* aqueous cleavage of the Si-O bond of Si(OH)2-O in the ring Si(OH)2O(SiH2O)3 (a cluster model of SiO2) by HO2⁻ (keeping its O-O bond), 3 added explicit waters, c(etchant) = 1 mol/L, along the associative path: ωB97M-V/C-PCM//B3LYP-D4 (remark: this method missed its lab check) ΔGRC relative to isolated reactants (T = 25 °C) -23.1 kJ/mol, Gibbs free energy change at 25 °C from the separated reactants to transition state 1 (Si-O bond-forming step) 17.6 kJ/mol, relative Gibbs energy of the intermediate adduct (25 °C, separated reactants taken as zero) -1.5 kJ/mol, ΔG of TS2 vs. separated reactants (Si–O cleavage, 25 °C) 33.7 kJ/mol, free energy of the product complex with respect to the isolated reactants at 25 °C -6.9 kJ/mol
* amorphous InGaZnO_x (In/Ga/Zn molar ratio 4/1/1), O atom (bonded to 2 In and 1 Ga; to 3 In and 1 Ga without the defect; 2.90 Å from the defect) at an O vacancy holding two H (charge +2; as one H on metal and a hydroxyl; the missing O was bonded to 3 In; nearest metals In at 2.1 Å, In at 2.1 Å, In at 2.2 Å, In at 3.0 Å and In at 3.5 Å): HSE06 on r²SCAN geometries (remark: such values missed their lab check; a learned potential made the glass; the structure isn't a minimum in HSE06) ¹⁷O quadrupolar coupling constant C_Q 3.76 MHz
* monoclinic HfO2 (space group P21/c), Nb on Hf's site next to Sc on Hf's site, in its lowest form at each charge: r2SCAN (remark: the supercell may bias an open shell's anisotropy; not checked against measurements) linear strain dependence of the formation energy under in-plane biaxial tension on (001), defect charge -1, Fermi level pinned at the valence band edge 4 meV/%, strain derivative of the defect formation energy under uniaxial tension along [100], charge state -1, Fermi level at the VBM -36 meV/%
* the reaction WBr5* + B* → WBr4* + BBr* on W(110): RPBE//rev-vdW-DF2 (remark: this method puts whole depositions too far uphill) ΔE of reaction with adsorbates at infinite separation -0.49 eV